Calculated properties

[optB88-vdW//rev-vdW-DF2] surface reaction CH3C(O)2CHC(CH3)O_ads → CH3C(CH)O_ads + CH3C(O)O_ads over Co(0001) (remark: not checked against measurements): reaction energy with each species adsorbed separately = -0.68 eV
[DFT (LDA)] Zn and Si co-doped wurtzite AlN (8.33% and 8.33% of cation sites, respectively), (0001) film, ε_xx = ε_yy = -2%, single SQS cell (Al40Zn4Si4N48) (remark: the same calculation in r2SCAN+rVV10 missed its lab check): thickness-extensional coupling factor squared, k_t² = 3.8 %
[PBEsol on r²SCAN+rVV10 geometries] isolated slab with 8 metal-atom layers built from bulk P21/c Hf0.5Zr0.5O2 in the (-101) orientation, alternating Hf and Zr planes, -1.5% biaxial strain, clean surfaces (remark: not checked against measurements): surface formation energy (mean of both faces, relative to the equally strained crystal) = 1.43 J/m², energy relative to the unstrained bulk monoclinic (P21/c) phase = 388.9 meV per cation, bulk energy difference ΔE (equally strained parent crystal minus unstrained monoclinic P21/c) = 10.6 meV per cation, magnitude of the vacuum potential step across the slab = 0.00 eV
[B2GP-PLYP-D3(BJ)//ωB97X-D3(BJ)] the gas-phase ion-pair formation e⁻ + MoO2Cl2(OH2) → MoO2Cl(OH2)⁺ + Cl⁻ + e⁻ (remark: not checked against measurements): thermochemical threshold E_th(0 K) = 7.75 eV
[PBE0-D3(BJ) on r²SCAN+rVV10 geometries] hydrogenated amorphous silicon nitride (SiN:H) with 20% H (modelled as Si44N62H26), reaction Si-N + HF → Si-F + H-N of one molecule with one Si-N bond, at one 1.76 Å bond picked as typical, with the attacked Si bonded to 4 N, and the leaving N to 3 Si at angles of 120° and 122° to the bond (remark: the glass is a bond-switching model; the attacked bond doesn't fully break): theoretical Γ-point electronic gap of the cell in the reaction's final state = 5.98 eV
[RPBE//rev-vdW-DF2] CH3CHCH2 adsorbed on TiN(100) exposing both N and Ti atoms (remark: the same calculation in rev-vdW-DF2 missed its lab check): adsorption energy E_ads (negative = bound) = 0.24 eV, formation energy (reference species: CH4(g), H2(g)) = 3.28 eV
[PBE0-D3(BJ)//ωB97X-D3(BJ)] gas-phase dissociative ionization e⁻ + SiEt2Cl2 → SiEt2Cl⁺ + Cl + 2 e⁻ (remark: not checked against measurements): thermochemical threshold E_th(0 K) = 11.41 eV
[DFT-r2SCAN] Al (space group Fm-3m), substitutional vanadium impurity (remark: it's magnetic in only some functionals): relaxation volume V_rel calculated with a supercell of 216 lattice sites = -3.1 Å³, separation between the defect atom and its nearest Al neighbour = 2.78 Å, V defect site moment along the supercell's total magnetic moment = 1.60 μ_B
[DFT-r2SCAN] amorphous In-Ga oxide (In:Ga = 1:1), O atom (bonded to 2 In and 1 Ga; 2.60 Å from the defect) at interstitial H (charge -1; as H on metal; nearest metals Ga at 1.6 Å, In at 1.8 Å, Ga at 3.3 Å, In at 3.3 Å and In at 3.5 Å) (remark: such values missed their lab check; a learned potential made the glass; usually not the lowest form at this charge; includes a lasting rearrangement of the glass): ¹⁷O quadrupolar coupling constant C_Q = 5.94 MHz, η_Q = 0.31
[B2GP-PLYP-D3(BJ)//ωB97X-D3(BJ)] the gas-phase ion-pair formation e⁻ + Rh(EtCp) → Rh⁺ + EtCp⁻ + e⁻ (remark: not checked against measurements; an atom's spin-orbit lowering may be too small): thermochemical threshold E_th(0 K) = 8.85 eV
[DFT-PBEsol] Hf0.5Zr0.5O2 + 12.5 at.% Y + 12.5 at.% Ta (cation basis), orthorhombic Pbca, antipolar, zero stress, one Hf12Zr12Y4Ta4O64 special quasirandom structure (SQS) (remark: not checked against measurements): energy above the polar orthorhombic phase (Pca2_1) = -11.9 meV per formula unit
[PBE0-D3(BJ)] gas-phase reaction Ti(OMe)4 + NH3 → Ti(NH2)(OMe)3 + MeOH (remark: not checked against measurements): ΔH_rxn at 298 K = 65.1 kJ mol⁻¹, reaction entropy at a temperature of 298 K and a pressure of 1 bar = 17 J/(mol K)
[ωB97X-D3(BJ)] gaseous LaOBr⁻, doublet, anion of: bromooxolanthanum: vibrational wavenumber in the harmonic approximation (mode 1 out of 3, lowest first) = 115 cm-1, vibrational wavenumber in the harmonic approximation (mode 2 out of 3, lowest first) = 196 cm-1, vibrational wavenumber in the harmonic approximation (mode 3 out of 3, lowest first) = 760 cm-1
[rev-vdW-DF2] MoF6 on (1×1)-H/Ru(0001), H at fcc sites, adsorbed without dissociation, 0.99/nm² (remark: not checked against measurements): adsorption energy (negative if bound) = -0.47 eV
[ωB97M-V/SMD//B3LYP-D4] the second transition state in the aqueous cleavage of the Si-N bond of Si(NHSiH3)2F-NHSiH3 (a cluster model of silicon nitride) by water (helped by H2PO4⁻), 3 further explicit waters, etchant at 1 mol/L, associative path; at this point: H transfer: Wiberg bond order between the central Si and the leaving N = 0.71, q_IAO(central Si) = 1.76 e, IAO partial charge of the leaving nitrogen atom = -1.14 e
[PBEsol + Landauer transport] Mg at the Σ11 (113)[1-10] symmetric tilt grain boundary in fcc Ir, Ir-site substitution, solute areal density 2.72 nm⁻² (remark: the same calculation in r2SCAN missed its lab check on pure metals' clean boundaries; may not be converged): additional specific resistance due to the solute = 0.313 fΩ m², ASR (area-specific resistance) = 0.591 fΩ m², average electron reflection coefficient = 54.8 %, Landauer conductance per unit cross-sectional area = 0.9266 ×10¹⁵ S/m²
[r²SCAN+rVV10//rev-vdW-DF2] adsorbed atomic P on Si-terminated IrSi(011) (cell with b < a < c) (remark: the same calculation in rev-vdW-DF2 missed its lab check): formation energy (reference species: PH3(g), H2(g)) = -1.00 eV
[PBEsol on r²SCAN+rVV10 geometries] tetragonal PbTiO3(001) film (space group P4mm) between two short-circuited RuO2-terminated SrRuO3(001) electrodes, 17 cation planes thick, ending in PbO, cubic perovskite SrRuO3 strained to fit the film, abrupt single-domain model, with Sr in place of all the outermost cations at its top interface, at the bottom electrode (remark: the same calculation in r2SCAN+rVV10 missed its lab check; carriers spilled into the film in r2SCAN+rVV10, so barriers and fields reflect a pinned band edge, not the interface; sensitive to spin; a band edge is near the Fermi level in r2SCAN+rVV10, so carriers may spill into the film; includes any change in the interface's bonding): switching-induced shift of the electron injection barrier (P away from minus toward the electrode) = 0.90 eV
[ωB97X-D3(BJ)] TS of the protolysis Al(CH3)3(g) + (CH3)3CNH2(g) → Al((CH3)3CNH)(CH3)2(g) + CH4(g), on the S = 0 spin surface: interatomic distance R(Al-C) of the cleaving bond = 2.18 Å, order of the breaking aluminum-carbon bond from Mayer analysis = 0.59, interatomic distance R(H-N) of the cleaving bond = 1.35 Å, order of the breaking hydrogen-nitrogen bond from Mayer analysis = 0.36, incipient Al–N bond distance = 1.92 Å, MBO(Al···N) for the bond being formed = 0.68
[r²SCAN+rVV10] Cd-doped tetragonal (P42/nmc) ZrO2 with Cd on 3.12% of cation sites and compensating vacancies on 1.56% of O sites, zero stress, one Zr31CdO63 special quasirandom structure (SQS) (remark: this method missed its lab check): one third of the trace of the static dielectric tensor at fixed strain = 46.6, lowest principal low-frequency permittivity at constant strain, electronic plus ionic = 19.4, intermediate principal static dielectric constant at constant strain = 58.8, highest principal static k value at fixed strain = 61.8
[r²SCAN+rVV10] Sr in place of Hf paired with a vacancy of O at the 180° domain wall on (010) in polar orthorhombic (Pca21) HfO2, with the tetragonal pattern reversed and the polar layers in register, which is locally Pbca, charge 0, defect at (0, 0, 0) and (0.25, -0.25, 0.25) of the non-polar parent's cell, 3-fold O site, one defect per 53 Å² of wall: minimum bond length at Sr in the minimum-energy configuration at the domain wall = 2.24 Å, Bader atomic charge of Sr in the minimum-energy configuration at the domain wall = 1.57 e, shortest bond length of Sr in the energetically favoured domain = 2.23 Å, net atomic charge of Sr from Bader analysis, preferred domain = 1.57 e
[optB88-vdW//PBE0-D3(BJ)] gas-phase reaction AlH2Cp → AlH + CpH (remark: the same calculation in ωB97M-V missed its lab check): Δ_rH(298 K) = 186.7 kJ mol⁻¹
[transition-state theory on r²SCAN+rVV10] otherwise H-covered Si(001)-2×1, with one Ga atom as the first atom's partner in its dimer, reaction Cl* + H* → HCl(g) (recombinative desorption) at neighbouring atoms of two dimers in one row (Si-Cl and Si-H), no H on Ga, 2.36 nm² cell (remark: this method missed its lab check on barriers; a lower path may exist; the products lie above the transition state): log10[k(400 °C)/s⁻¹] = -8.0, log10[k(600 °C)/s⁻¹] = -3.0, log10[k(800 °C)/s⁻¹] = 0.2, log10[k(1000 °C)/s⁻¹] = 2.4
[rev-vdW-DF2] atomic H adsorbed on Si-terminated hexagonal MoSi2(10-11): shortest H-Si distance (adsorbate H, surface Si) = 1.62 Å, shortest H-Mo distance (adsorbate H, surface Mo) = 2.01 Å